DFT results

The removal of one surface atom as H2O(g) on HF/fluorinated α-Al2O3(0001), θ(HF) = 5.8 nm⁻², bridging F before adsorption 15.3 nm⁻² (1.37 nm² supercell) was studied in HSE06//r2SCAN+rVV10 (remark: not checked against measurements; a rebuilt layer, which a real surface needn't reach; an upper bound), where its removal energy (at the easiest site found, with any ligands taken from the surface) equals 1.39 eV.

Within RPBE//r2SCAN+rVV10, the removal of one surface atom as GeH2(g) on 2×1-reconstructed Si0.5Ge0.5(100) surface, one H on each dimer atom, after it has adsorbed 1.6 HF per nm² (1.23 nm² supercell) (remark: not checked against measurements; a rebuilt layer, which a real surface needn't reach; an upper bound; one random arrangement of the alloy) is found to have a removal energy (at the easiest site found, with any ligands taken from the surface) of 2.90 eV.

The removal of one surface atom as Ru(g) on RuAl(110) slab, initially bare, with S surface coverage of 4.0 atoms per square nanometre (1.00 nm² supercell) was studied in r2SCAN+rVV10 (remark: not checked against measurements; an upper bound; r2SCAN+rVV10's magnetism here may be an artefact), where its removal energy (at the easiest site found, with any ligands taken from the surface) equals 7.95 eV.

Within HSE06//r2SCAN+rVV10, the removal of one surface atom as SnF4(g) on F-terminated rutile SnO2(110) (terminal fluorine 4.7 nm⁻², bridging fluorine 4.7 nm⁻²) with HF then adsorbed at a coverage of 4.7 nm⁻² (1.29 nm² supercell) (remark: not checked against measurements; a rebuilt layer, which a real surface needn't reach; an upper bound; sensitive to the slab's thickness) is found to have a removal energy (at the easiest site found, with any ligands taken from the surface) of 0.99 eV.

The removal of one surface atom as RhO2(g) on Rh(100) surface carrying 7.0 adsorbed oxygen atoms per nm², with no termination before adsorption (1.15 nm² supercell) was studied in rev-vdW-DF2//r2SCAN+rVV10 (remark: not checked against measurements; an upper bound), where its removal energy (at the easiest site found, with any ligands taken from the surface) equals 6.25 eV.

The removal of one surface atom as CuF2(g) on Cu(111) surface carrying 27.3 adsorbed fluorine atoms per nm², with no termination before adsorption (0.66 nm² supercell) was studied in r2SCAN+rVV10 (remark: not checked against measurements; a rebuilt layer, which a real surface needn't reach; an upper bound), where its removal energy (at the easiest site found, with any ligands taken from the surface) equals 3.52 eV.

Within r2SCAN+rVV10, the removal of one surface atom as SiF4(g) on rearranged form of amorphous SiO2 with F, after replacing 4.1 O per nm² by 2 F each (1.45 nm² cell) (remark: not checked against measurements; a rebuilt layer, which a real surface needn't reach; an upper bound; one patch of a glass that a learned potential made) is found to have a removal energy (at the easiest site found, with any ligands taken from the surface) of 0.87 eV.

The removal of one surface atom as Mo(g) on Mo(110) surface carrying 1.2 adsorbed fluorine atoms per nm², with no termination before adsorption (0.84 nm² supercell) was studied in rev-vdW-DF2//r2SCAN+rVV10 (remark: not checked against measurements; an upper bound), where its removal energy (at the easiest site found, with any ligands taken from the surface) equals 7.75 eV.

The removal of one surface atom as Ge(g) on bare buckled-dimer Ge(100), p(2×2) cell, following oxygen adsorption to 0.8 × 10¹⁴ cm⁻² (1.28 nm² supercell) was studied in r2SCAN+rVV10 (remark: not checked against measurements; a rebuilt layer, which a real surface needn't reach; an upper bound), where its removal energy (at the easiest site found, with any ligands taken from the surface) equals 4.31 eV.

The removal of one surface atom as PCl3(g) on initially bare InP(110), after adsorbing 16.3 Cl per nm² (1.47 nm² cell) was studied in rev-vdW-DF2//r2SCAN+rVV10 (remark: not checked against measurements; a rebuilt layer, which a real surface needn't reach; an upper bound), where its removal energy (at the easiest site found, with any ligands taken from the surface) equals 0.68 eV.

The removal of one surface atom as SiF3(g) on (2×1)-reconstructed Si(100) carrying one H on every dimer atom and 5.1 adsorbed HF/nm² (1.18 nm² supercell) was studied in rev-vdW-DF2//r2SCAN+rVV10 (remark: not checked against measurements; a rebuilt layer, which a real surface needn't reach; an upper bound), where its removal energy (at the easiest site found, with any ligands taken from the surface) equals 3.07 eV.

Within RPBE//r2SCAN+rVV10, the removal of one surface atom as SiF(g) on 4H-SiC(0001), with one H on each top Si atom, after replacing 6.1 H per nm² by F (0.98 nm² supercell) (remark: not checked against measurements; an upper bound; on the hexagonally stacked one of this polytype's two terraces) is found to have a removal energy (at the easiest site found, with any ligands taken from the surface) of 8.44 eV.